Calculated properties

r²SCAN predicts that rhombohedral La3CoIn (space group R-3c) has a ηQ(In) of 0.00, an absolute value of eQV_zz/h at the indium nucleus of 10.2 MHz and a highest-frequency In NQR line of 1.69 MHz. r²SCAN gives tetragonal MnPd4Au4 (space group I4/mmm) a free-carrier plasma frequency of 6.34 eV, an rms Fermi velocity ⟨v_F²⟩^(1/2) of 8.76 ×10⁵ m/s, a ρ·λ of 11.2 ×10⁻¹⁶ Ω m², a plasma frequency along the direction where it is lowest of 6.26 eV, a highest plasma frequency ωp in any direction of 6.38 eV and a ρλ along the most favorable axis of 10.7 ×10⁻¹⁶ Ω m². r²SCAN predicts that trigonal CsCd2F6 (space group P-31m) has a Vzz at the Cs nucleus of -3.65 ×10²¹ V/m², a ηQ(Cs) of 0.00, an absolute value of eQV_zz/h at the cesium nucleus of 0.303 MHz, a highest-frequency Cs NQR line of 0.065 MHz, a Vzz at the Cd nucleus of 2.57 ×10²¹ V/m² and a ηQ(Cd) of 0.00. r²SCAN predicts that orthorhombic AgZrSnS4 (space group Imma) has a mean Bader atomic volume of silver of 22.7 Å³, a mean Bader atomic volume of zirconium of 12.9 Å³, a mean Bader atomic volume of tin of 17.2 Å³ and a mean Bader atomic volume of sulfur of 27.1 Å³. r²SCAN gives tetragonal ThIrSi3 (space group I4mm) a mean Bader atomic volume of thorium of 21.0 Å³, a mean Bader atomic volume of iridium of 24.3 Å³ and a mean Bader atomic volume of silicon of 14.4 Å³. r2SCAN+rVV10 gives CsNpBr6 (space group R-3m) an atomic volume of 37.0 A^3/atom. r²SCAN gives hexagonal CaCuSn (space group P-6m2) a ρλ along the worst axis of 33.1 ×10⁻¹⁶ Ω m². r²SCAN gives hexagonal SrNi2Ir3 (space group P6/mmm) an absorption cross section per particle volume (C_abs/V) for a small sphere immersed in water, 400 to 700 nm of 10 μm²/μm³ and an absorption cross section per particle volume (C_abs/V) for a small sphere immersed in water, 700 to 1350 nm of 3.3 μm²/μm³. r²SCAN gives TiV2W (space group F-43m) a titanium 3d density of states at the Fermi energy per eV per titanium atom of 0.73, a vanadium 3d density of states at the Fermi energy per eV per vanadium atom of 0.81 and a tungsten 5d density of states at the Fermi energy per eV per tungsten atom of 0.59. r²SCAN gives HoMg2 (space group P63/mmc) a lightness (L*) of 75, a CIE 1976 a* coordinate of 3, a CIELAB b* (+ yellow, − blue) of -7 and a CIELAB chroma C* of 7. r²SCAN gives orthorhombic Ti5Rh6Au (space group Immm) a total DOS at the Fermi energy calculated with SOC of 0.68 per eV per atom. r2SCAN shifted to the HSE06 gap+SOC gives Bi3SBr7 (space group P3m1) a refractive index in the long-wavelength limit of 2.51, an electronic contribution to the dielectric constant of 6.31, an optical constant n at 589 nm of 2.87, a birefringence in the long-wavelength limit of 0.120, a refractive-index anisotropy at 589 nm of 0.213 and an energy at which direct absorption first reaches 1 per micrometre of 2.33 eV. r²SCAN gives rhombohedral MgAg4Al2 (space group R-3m) an interband contribution to ε2 at 0.5 eV of 51, an interband contribution to ε2 at 0.75 eV of 48, an interband contribution to ε2 at 1 eV of 45, an interband contribution to ε2 at 1.25 eV of 28, an interband contribution to ε2 at 1.5 eV of 20 and an interband contribution to ε2 at 2 eV of 16. r²SCAN gives tetragonal MnPt5Ge (space group P4/mmm) an absorption cross section per particle volume (C_abs/V) for a small sphere immersed in water, 400 to 700 nm of 12 μm²/μm³ and an absorption cross section per particle volume (C_abs/V) for a small sphere immersed in water, 700 to 1350 nm of 4.7 μm²/μm³. r²SCAN gives rhombohedral La4Ag2ZnAl (space group R-3m) a per-atom electron population of the occupied Zn(3d) states of 9.9, a Zn 3d-band center vs. EF (occupied states) of -7.20 eV, a per-atom electron population of the occupied Al(3p) states of 2.2 and an Al 3p-band center vs. EF (occupied states) of -1.27 eV. r2SCAN+rVV10 gives trigonal Cs2GdYS4 (space group P-3m1) a per-atom electron population of the occupied Cs(5p) states of 5.9, a DOS-weighted average of E − E_VBM over occupied Cs 5p states of -7.87 eV, a per-atom electron population of the occupied Gd(5d) states of 1.8, a per-atom electron population of the occupied Gd(4f) states of 7.1, a DOS-weighted average of E − E_VBM over occupied Gd 4f states of -3.68 eV and a per-atom electron population of the occupied Y(4d) states of 1.7. r²SCAN predicts that tetragonal HfTaRu2 (space group P4/mmm) has a real relative permittivity (n² − k²) at 633 nm of 13 and an optical dielectric constant (imaginary part, 633 nm) of 14. r²SCAN gives orthorhombic Ba2AuIn2 (space group Amm2) a spectral width of the indefinite-permittivity range of 0.00 eV and an average interband ε₂ between 800 and 2500 nm of 33. r2SCAN+U gives monoclinic Co2VO3(PO4) (space group Cm) a mean Bader atomic volume of cobalt of 9.9 Å³, a mean Bader atomic volume of vanadium of 6.9 Å³, a mean Bader atomic volume of phosphorus of 2.7 Å³ and a mean Bader atomic volume of oxygen of 13.7 Å³. r2SCAN+rVV10 predicts that rhombohedral ThH2Br2 (space group R-3m) has a closest Th–H contact distance of 2.27 Å and a closest H–Br contact distance of 2.65 Å. r²SCAN predicts that orthorhombic Ta2NiB2 (space group Immm) (remark: metallic, and in good metals electrons carry most of the heat) has a bulk-to-shear modulus ratio of 1.42, a longitudinal sound velocity of 6.47 km s⁻¹, a shear-wave speed cs of 3.90 km s⁻¹, an average sound speed v_avg of 4.31 km s⁻¹, a θD of 577 K and a theoretical minimum κL of 1.6 W m⁻¹ K⁻¹. r²SCAN gives monoclinic Pd2Pt3Cu4 (space group C2/m) a palladium 4d density of states at the Fermi energy per eV per palladium atom of 0.62, a platinum 5d density of states at the Fermi energy per eV per platinum atom of 1.02 and a copper 3d density of states at the Fermi energy per eV per copper atom of 0.31. r2SCAN+rVV10 gives rhombohedral ordered SrSe0.5S0.5 (space group R3m) a hole effective mass in the ab plane of 1.2 mₑ and a c-axis hole effective mass of 1.6 mₑ. r²SCAN gives rhombohedral SrHfO3 (space group R-3c) a computed V(∂Eg^dir/∂V) of -0.68 eV and a B of 168 GPa.